DFT (PBEsol) gives MoAg (Cmmm) (+1.2% biaxial strain in the (010) plane) (remark: doubtful) a distance from silver to the furthest atom in its first coordination sphere of 2.952 Å.